Computed values

crystal & symmetry & system & method & result \\
\hline
Gd-Ni-Al compound GdNiAl$_{4}$ & Cmcm & - & r²SCAN & nearest neighbours (Ni–Al) 2.29 Å; nearest neighbours (Al–Al) 2.59 Å; nearest neighbours (Gd–Al) 3.00 Å \\
Cs2PbF6 & P-3m1 & - & r²SCAN & distance to the next valence band 0.00 eV \\
Y-Co-Bi compound Y$_{7}$Co$_{2}$Bi$_{2}$ & Imm2 & - & r²SCAN & sizes of spin moments (with spin-orbit coupling, Co) 1.36 μB \\
Ba-Au-Al compound BaAuAl$_{2}$ & R$\bar{3}$m & - & r²SCAN & mean Bader charge (Ba) 1.15 e; mean Bader charge (Au) -3.16 e; mean Bader charge (Al) 1.01 e \\
RhTi2Te4 & C2/m & - & r²SCAN & volume 23.6 Å³/atom \\
Cu(HSeO$_{3}$)$_{2}$·2H$_{2}$O & P2$_{1}$/c & - & HSE06 & sizes of the largest moments within atomic spheres (Cu) 0.77 μB \\
NiRuS$_{4}$ (nickel ruthenium sulfide) & P2$_{1}$/c & - & r²SCAN & elastic constant (C44) 86.8 GPa; elastic constant (C55) 75.9 GPa; elastic constant (C66) 77.0 GPa; elastic constant (C15) -13.1 GPa; elastic constant (C25) 0.5 GPa; elastic constant (C35) 7.8 GPa \\
Bi$_{2}$SnTe$_{4}$ (bismuth tin telluride) & R$\bar{3}$m & tin-119 Mössbauer spectra & r2SCAN+rVV10 & isomer shift against CaSnO3 or SnO2 (Sn) 3.52 mm/s; quadrupole splitting (Sn) -0.04 mm/s; field gradient Vzz (Sn) 0.48 ×10²¹ V/m²; field gradient's asymmetry (Sn) 0.00 \\
Fe$_{2}$Ti$_{3}$Sn(PO$_{4}$)$_{6}$ & P1 & - & r2SCAN+U & calculated least direct gap 0.61 eV; calculated band gap with spin-orbit coupling 0.60 eV \\
Ca2Au4ZnGe3 & P-4m2 & - & r²SCAN & interband ε2 (0.5 eV) 69; interband ε2 (0.75 eV) 43; interband ε2 (1 eV) 21; interband ε2 (1.25 eV) 18; interband ε2 (1.5 eV) 17; interband ε2 (2 eV) 14 \\
Fe-Rh-Pt compound Fe$_{3}$Rh$_{3}$Pt$_{2}$ & Pmmm & - & r²SCAN & elastic constant (C11) 315 GPa; elastic constant (C12) 179 GPa; elastic constant (C13) 188 GPa; elastic constant (C22) 315 GPa; elastic constant (C23) 179 GPa; elastic constant (C33) 331 GPa \\
K$_{7}$BaY$_{2}$B$_{15}$O$_{30}$ & R32 & - & r²SCAN & distance to the next valence band 0.00 eV \\
TiSnSe$_{4}$ (titanium tin selenide) & C2/m & - & r2SCAN+rVV10 & states at the Fermi level 0.25 per eV per atom \\
LaCrTiO6 & P-31c & - & r2SCAN+U & mean Bader charge (La) 2.30 e; mean Bader charge (Cr) 2.23 e; mean Bader charge (Ti) 2.38 e; mean Bader charge (O) -1.15 e \\
Sc-Mg compound ScMg$_{5}$ & P4/mmm & - & r²SCAN & unscreened plasma energy of free electrons 5.16 eV; least unscreened plasma energy over polarisations 4.68 eV; lowest plasmon 11.39 eV; plasmonic quality −ε1/ε2 at 633 nm 1.1; sunlight absorbed by an opaque piece 23 %; daylight through a 10 nm film 18 % \\
G-phase Ti$_{6}$Ni$_{16}$Si$_{7}$ & - & - & r²SCAN & mean Bader basin volume (Ti) 10.5 Å³; mean Bader basin volume (Ni) 12.4 Å³; mean Bader basin volume (Si) 11.2 Å³ \\